## InGaSe3 (P21/m)
MVS results
calculated VBM–CBM gap: 1.64 eV

## VMn2 (C2/m)
PBEsol results
compression modulus: 269 GPa